Computed values

ωB97X-D3(BJ) gives the gas-phase reaction Si(OCH3)3(CH2CH2CH3) + Si(O)(OSiH3)3 → Si(OCH2)(OCH3)2(CH2CH2CH3) + Si(OH)(OSiH3)3 (second reactant: a molecular model of a non-bridging oxygen, which is an Si-O radical; surface modeled: silica) a reacting C-H bond length in reactant 1 of 1.10 Å, a Mayer bond index for the C-H bond that reacts in the first reactant of 0.98 and a C Hirshfeld charge (reaction site, first reactant) of -0.03 e.
ωB97X-D3(BJ) predicts that the reactant complex of the gas-phase abstraction Ir(acac)(cod) + H → Ir(CH3C(O)CHC(CH2)O)(cod) + H2 (doublet; acac: acetylacetonate, cod: 1,5-cyclooctadiene) has a d(C–H) for the bond broken by the reaction of 1.10 Å, a Mayer bond order (MBO) of the C–H bond cleaved during the reaction of 0.95, an internuclear distance R(H–H) of the bond created by the reaction of 4.44 Å and a MBO(H–H) for the bond made in the reaction of 0.00.
ωB97X-D3(BJ) gives the Si(OCH2)(OCH3)2(CH2CH2CH3)···Si(OH)(OSiH3)3 product complex formed from Si(OCH3)3(CH2CH2CH3) and Si(O)(OSiH3)3 in the gas phase (doublet; second reactant: a molecular model of a non-bridging oxygen, which is an Si-O radical; surface modeled: silica) a d(C–H) for the bond broken by the reaction of 2.14 Å, a Mayer bond order (MBO) of the C–H bond cleaved during the reaction of 0.12, a r(O–H) for the bond made in the reaction of 0.97 Å and a Mayer bond order of the O–H bond formed in the reaction of 0.89.
ωB97X-D3(BJ) predicts that the gas-phase oxidative addition Ir(acac)(CO) + CH4 → IrH(acac)(CH3)(CO) (acac: acetylacetonate) has a d(C–H) of the broken bond in the product of 2.52 Å, a Mayer bond order (MBO) of the cleaved C–H bond in the product of 0.03, a newly formed Ir–C bond distance in the product of 2.06 Å, a Mayer bond order (MBO) of the newly formed Ir–C bond in the product of 1.00, a newly formed Ir–H bond distance in the product of 1.53 Å and a Mayer bond order (MBO) of the newly formed Ir–H bond in the product of 0.97.
ωB97X-D3(BJ) predicts that gaseous CHBrI (name: bromoiodomethyl radical) has a C–H distance of 1.080 Å, a C–Br distance of 1.843 Å, a C–I distance of 2.030 Å, an angle subtended at C by Br and H of 117 °, an angle subtended at C by Br and I of 121 ° and an angle subtended at C by H and I of 119 °.
ωB97X-D3(BJ) predicts that the transition state of the gas-phase abstraction Ru(cymene)(chd) + H → Ru(cyclo[C(CH(CH2)(CH3))CHCHC(CH3)CHCH])(chd) + H2 (doublet path; chd: 1,3-cyclohexadiene, cymene: p-cymene) has a d(C–H) of the breaking bond of 1.40 Å, a bond order (Mayer) of the C–H bond undergoing cleavage of 0.43, a d(H–H) of the forming bond of 0.93 Å and a Mayer bond index of the incipient H–H bond of 0.55.
ωB97X-D3(BJ) gives the reactant complex of the gas-phase abstraction Ru(dmbd)(CO)3 + Cl → Ru(CH3C(CH2)C(CH2)CH2)(CO)3 + HCl (doublet; dmbd: 2,3-dimethylbutadiene) a d(C–H) for the bond broken by the reaction of 1.10 Å, a Mayer bond order (MBO) of the C–H bond cleaved during the reaction of 0.94, a r(Cl–H) for the bond made in the reaction of 2.56 Å and a Mayer bond order of the Cl–H bond formed in the reaction of 0.03.
ωB97X-D3(BJ) gives the gas-phase abstraction Pt(CH3)2(cod) + OH → Pt(cyclo[CH2CH2CHCHCH2CHCHCH])(CH3)2 + H2O (cod: 1,5-cyclooctadiene) a reacting C-H bond length in reactant 1 of 1.11 Å, a Mayer bond index for the C-H bond that reacts in the first reactant of 0.94, a Hirshfeld charge q_Pt in reactant 1 of 0.36 e and a C Hirshfeld charge (reaction site, first reactant) of -0.07 e.
ωB97X-D3(BJ) predicts that the gas-phase abstraction Rh(acac)(cod) + H → Rh(CH3C(O)CHC(CH2)O)(cod) + H2 (acac: acetylacetonate, cod: 1,5-cyclooctadiene) has a reacting C-H bond length in reactant 1 of 1.10 Å, a Mayer bond index for the C-H bond that reacts in the first reactant of 0.96, a Hirshfeld charge q_Rh in reactant 1 of 0.34 e and a C Hirshfeld charge (reaction site, first reactant) of -0.12 e.
ωB97X-D3(BJ) predicts that the gas-phase abstraction Ti(N(CH3)2)3Cp + H → Ti(CH3NCH2)(N(CH3)2)2Cp + H2 has a reacting C-H bond length in reactant 1 of 1.11 Å, a Mayer bond index for the C-H bond that reacts in the first reactant of 0.95, a Hirshfeld charge q_Ti in reactant 1 of 0.44 e and a C Hirshfeld charge (reaction site, first reactant) of -0.07 e.
ωB97X-D3(BJ) gives the gas-phase abstraction Ru(C2H5)Cp(CO)2 + CH3 → Ru(CH3CH)Cp(CO)2 + CH4 a reacting C-H bond length in reactant 1 of 1.10 Å, a Mayer bond index for the C-H bond that reacts in the first reactant of 0.95, a Hirshfeld charge q_Ru in reactant 1 of 0.33 e and a C Hirshfeld charge (reaction site, first reactant) of -0.20 e.
ωB97X-D3(BJ) gives the transition state of the gas-phase abstraction Ru(EtCp)2 + CH3 → Ru(cyclo[C(CH2CH2)CHCHCHCH])(EtCp) + CH4 (doublet path) a d(C–H) of the breaking bond of 1.32 Å, a bond order (Mayer) of the C–H bond undergoing cleavage of 0.54, a r_C–H (forming bond) of 1.37 Å and a Mayer bond order of the developing carbon–hydrogen bond of 0.53.
ωB97X-D3(BJ) predicts that the gas-phase transition structure for abstraction by Cl from In(CH3)3, forming In(CH2)(CH3)2 and HCl (doublet path) has a d(C–H) of the breaking bond of 1.81 Å, a bond order (Mayer) of the C–H bond undergoing cleavage of 0.18, a r_Cl–H (forming bond) of 1.35 Å and a Mayer bond order of the developing chlorine–hydrogen bond of 0.79.
ωB97X-D3(BJ) predicts that the oxidative addition Ru(tmm)(CO)2(g) + CH4(g) → RuH(CH3)(tmm)(CO)2(g) (tmm: trimethylenemethane) (remark: a species has a lower, rearranged form) has a d(C–H) of the broken bond in the product of 2.06 Å, a Mayer bond order (MBO) of the cleaved C–H bond in the product of 0.13, a newly formed Ru–C bond distance in the product of 2.08 Å, a Mayer bond order (MBO) of the newly formed Ru–C bond in the product of 0.95, a newly formed Ru–H bond distance in the product of 1.56 Å and a Mayer bond order (MBO) of the newly formed Ru–H bond in the product of 0.82.
ωB97X-D3(BJ) gives the gas-phase abstraction Cu(iPr-amd) + Cl → Cu(CH3CH(CH3)NC(CH3)NC(CH3)CH3) + HCl (iPr-amd: N,N'-diisopropylacetamidinate) a reacting C-H bond length in reactant 1 of 1.11 Å, a Mayer bond index for the C-H bond that reacts in the first reactant of 0.90, a Hirshfeld charge q_Cu in reactant 1 of 0.36 e and a C Hirshfeld charge (reaction site, first reactant) of -0.01 e.
ωB97X-D3(BJ) predicts that the oxidative addition reaction W(CO)5 + CH4 → WH(CH3)(CO)5 in the gas phase has a d(C–H) of the broken bond in the product of 3.84 Å, a Mayer bond order (MBO) of the cleaved C–H bond in the product of 0.00, a newly formed W–C bond distance in the product of 2.30 Å, a Mayer bond order (MBO) of the newly formed W–C bond in the product of 0.87, a newly formed W–H bond distance in the product of 1.74 Å and a Mayer bond order (MBO) of the newly formed W–H bond in the product of 0.69.
ωB97X-D3(BJ) gives the reactant complex of the gas-phase reaction Hf(CH3)2Cp2 + Si(O)(OSiH3)3 → Hf(CH2)(CH3)Cp2 + Si(OH)(OSiH3)3 (doublet; second reactant: a molecular model of a non-bridging oxygen, which is an Si-O radical; surface modeled: silica) a d(C–H) for the bond broken by the reaction of 1.10 Å, a Mayer bond order (MBO) of the C–H bond cleaved during the reaction of 0.81, a r(O–H) for the bond made in the reaction of 2.22 Å and a Mayer bond order of the O–H bond formed in the reaction of 0.00.
ωB97X-D3(BJ) predicts that the transition state for gas-phase oxidative addition of CH4 to RhCl(CO) to give RhH(CH3)Cl(CO) (singlet path) has a d(C–H) of the breaking bond of 1.48 Å, a bond order (Mayer) of the C–H bond undergoing cleavage of 0.34, a r_Rh–C (forming bond) of 2.10 Å, a Mayer bond order of the developing rhodium–carbon bond of 0.76, a r_Rh–H (forming bond) of 1.54 Å and a Mayer bond order of the developing rhodium–hydrogen bond of 0.69.
ωB97X-D3(BJ) gives the gas-phase reaction Al(CH3CH(CH3)O)(CH3)2 + Si(O)(OSiH3)3 → Al(CH3CH(CH2)O)(CH3)2 + Si(OH)(OSiH3)3 (second reactant: a molecular model of a non-bridging oxygen, which is an Si-O radical; surface modeled: silica) a reacting C-H bond length in reactant 1 of 1.10 Å, a Mayer bond index for the C-H bond that reacts in the first reactant of 0.97, a Hirshfeld charge q_Al in reactant 1 of 0.61 e and a C Hirshfeld charge (reaction site, first reactant) of -0.12 e.
ωB97X-D3(BJ) gives the reactant complex for gas-phase oxidative addition of CH4 to RhCl(CO) to give RhH(CH3)Cl(CO) (triplet) (remark: a structure keeps a stray imaginary mode) a d(C–H) for the bond broken by the reaction of 1.10 Å, a Mayer bond order (MBO) of the C–H bond cleaved during the reaction of 0.95, a r(Rh–C) for the bond made in the reaction of 2.92 Å, a Mayer bond order of the Rh–C bond formed in the reaction of 0.12, a r(Rh–H) for the bond made in the reaction of 2.52 Å and a Mayer bond order of the Rh–H bond formed in the reaction of 0.05.
ωB97X-D3(BJ) gives the gas-phase abstraction Si(CH3)3(N(CH3)2) + OH → Si(CH2)(CH3)2(N(CH3)2) + H2O a reacting C-H bond length in reactant 1 of 1.10 Å, a Mayer bond index for the C-H bond that reacts in the first reactant of 0.92 and a C Hirshfeld charge (reaction site, first reactant) of -0.24 e.
ωB97X-D3(BJ) gives the bimolecular gas-phase abstraction step CH3 + SiH2I2 → CH4 + SiHI2 a r_C–H (new bond in product 2) of 1.10 Å, a BO_Mayer(C–H) of the new bond in product 2 of 1.00 and a C Hirshfeld charge (product 2) of -0.17 e.
ωB97X-D3(BJ) gives the transition state of the gas-phase abstraction Ir(MeCp)(cod) + H → Ir(cyclo[C(CH2)CHCHCHCH])(cod) + H2 (doublet path; cod: 1,5-cyclooctadiene) a d(C–H) of the breaking bond of 1.31 Å, a bond order (Mayer) of the C–H bond undergoing cleavage of 0.54, a d(H–H) of the forming bond of 0.98 Å and a Mayer bond index of the incipient H–H bond of 0.45.
PBE0-D3(BJ) gives gaseous C2H4 a C-H bond length of 1.08 Å and a C-C distance of 1.32 Å.